## LaNiSi₂(112̄0) (space group R3̄m, #166), 3.9 Å film
hybrid DFT (HSE06) results
mean density of states in a window of roughly ±0.2 eV centred on EF: 0.655 states/eV per atom

## Ba₂CaS₃(100) (space group Immm, #71), 6.4 Å film
DFT (PBEsol) results
conduction band minimum below the vacuum level: 2.40 eV

## Hf₂TiVN₄(112̄0) (space group R3̄m, #166), 7.7 Å film
hybrid DFT (HSE06) results
calculated Eg: 0.00 eV

## MnNi4Si2Ge4 (space group I-42m)
hybrid DFT (HSE06) results
mean density of states in a window of roughly ±0.4 eV centred on EF: 0.279 states/eV per atom
spin polarization near EF: -13.34 %
largest on-site spin moment: 4.417 μ_B

## TiMn₂S₆ (space group C2/m, #12), sheet, 1 layer
TM results
remark: doubtful: it includes the strain energy of another functional's geometry
ΔHf: -0.90 eV atom⁻¹

## ordered Ta₂.₅Nb₀.₅Rh (space group P4̄m2, #115), titanium substitutional on niobium, 1 in 4
TM results
mean density of states in a window of roughly ±0.4 eV centred on EF: 0.667 states/eV per atom

## CaPtGe(101̄0) (space group P6̄2m, #189), 6.1 Å film
hybrid DFT (HSE06) results
remark: doubtful: it includes the strain energy of another functional's geometry
γ_surf: 0.94 J/m^2

## Ag₂HgO₄ (space group I4₁/a, #88), neutral oxygen self-interstitial, 28-atom cell
PBE0 results
calculated maximum gap around the Fermi energy: 2.525 eV
calculated energy gap between occupied and unoccupied states: 2.525 eV

## Sc₃AuO₆ (space group P1̄, #2), neutral gold on the scandium site (6-fold site), 30-atom cell, from the pure elements
hybrid DFT (HSE06) results
formation energy E_f: 10.40 eV

## LiFeAs₂O₇ (space group C2, #5), bismuth substitutional on arsenic, 1 in 6
DD-r2SCANH results
calculated maximum gap around the Fermi energy: 3.388 eV
calculated energy gap between occupied and unoccupied states: 3.388 eV
total magnetic moment per cell: 15 μ_B
largest on-site spin moment: 4.292 μ_B

## V2TiMoO8 (space group Cmm2), (100) surface, 9.7 Å film
DFT (r2SCAN) results
remark: doubtful
spin polarization near EF: 47.75 %

## MoRu₆Al₅ (space group Immm, #71)
vdW-DF3-opt2 results
calculated Eg: 0.00 eV

## MgHgZn₄S₆ (space group P3m1, #156), neutral interstitial lithium, 36-atom cell, from the pure elements
PET-MAD-S 1.6 (machine-learned potential) results
formation energy E_f: -0.52 eV

## Cu₄PdO₈ (space group F4̄3m, #216)
PBEsol+SOC results
remark: doubtful
mean density of states in a window of roughly ±0.4 eV centred on EF: 1.083 states/eV per atom
largest on-site spin moment: 0.000 μ_B

## monoclinic InVO₄ (space group C2/m, #12), carbon substitutional on oxygen (site 4 of 5), 1 in 16
hybrid DFT (HSE06) results
remark: doubtful: differences from other cells or methods may come from unequal k-meshes, smearings or other settings
largest on-site spin moment: 0.929 μ_B

## ordered Sn₀.₅Si₁.₅GeC (space group C2, #5), neutral missing tin atom, 32-atom cell, from the pure elements
hybrid DFT (HSE06) results
remark: doubtful: it includes the strain energy of another functional's geometry
formation energy E_f: 2.68 eV

## SeO₂ (space group Pmc2₁, #26), lead substitutional on selenium (site 2 of 2), 12.5% Pb
DD-r2SCANH+SOC results
calculated maximum gap around the Fermi energy: 2.956 eV
calculated energy gap between occupied and unoccupied states: 2.956 eV

## Ti₆N (space group C2/m, #12), hafnium substitutional on titanium, 1 in 24
DFT (r2SCAN) results
unit-cell parameter a: 5.127 Å
unit-cell edge length b: 8.914 Å
unit-cell parameter c: 4.768 Å
average distance from the dopant atom to the nearest neighboring atom: 2.183 Å
relative change in volume per atom: 1.208 %

## BaPd₃Ga₂ (space group P6/mmm, #191), neutral missing gallium atom, 36-atom cell
rev-vdW-DF2 results
mean density of states in a window of roughly ±0.4 eV centred on EF: 0.337 states/eV per atom

## CaHg2 (space group P6/mmm), neutral Ca vacancy, 36-atom cell, Hg-rich
DFT (r2SCAN) results
formation energy E_f: 0.70 eV

## TaPt (space group P4/mmm), (110) surface, 9.9 Å film
BEEF-vdW results
remark: doubtful: it includes the strain energy of another functional's geometry
γ_surf: 2.55 J/m^2

## Ni₆In₂C (space group Fm3̄m, #225)
r2SCAN+rVV10 results
atomic volume: 11.7 A^3/atom

## gray tin (Sn), substitutional lutetium atom, 6.25% Lu
hybrid DFT (HSE06) results
mean density of states in a window of roughly ±0.4 eV centred on EF: 0.317 states/eV per atom

## Hf3In4 (space group P4/mbm), Sc substituting for Hf (10-fold site), 1 in 12
DFT (r2SCAN) results
mean density of states in a window of roughly ±0.4 eV centred on EF: 0.605 states/eV per atom